When SmInN2 (R-3m, #166) is calculated with HSE06 hybrid DFT (remark: 4f levels left out), the calculated least direct gap is 2.54 eV and the calculated band gap with spin-orbit coupling is 2.34 eV.

When CuTa3O8 (Pmma, #51) is calculated with r2SCANh, the calculated least direct gap is 2.08 eV, the calculated band gap with spin-orbit coupling is 1.99 eV, the density is 8.40 g/cm³ and the energy above competing phases is 64 meV/atom.

We ran HSE06 hybrid DFT on Zn2Ru5Te12 (Pmn21) and found that its calculated least direct gap is 1.29 eV.

When LuMgF5 (P2_1/c, #14) is calculated with PBE0, the calculated least direct gap is 10.02 eV, the density is 5.28 g/cm³ and the energy above competing phases is 56 meV/atom.

When CoRh3O6 (R3) is calculated with HSE06 hybrid DFT, the calculated least direct gap is 2.56 eV.

When Mg2Ti3O8 (P-1, #2) is calculated with PBE0, the calculated least direct gap is 5.92 eV, the density is 3.91 g/cm³ and the energy above competing phases is 29 meV/atom.

We ran HSE06 hybrid DFT on Ga4Si3P4N12 (P-43n, #218) and found that its calculated least direct gap is 5.65 eV.

We ran HSE06 hybrid DFT on Zn4GeAs2S3 (I-4m2, #119) and found that its calculated least direct gap is 1.28 eV and its calculated band gap with spin-orbit coupling is 1.20 eV.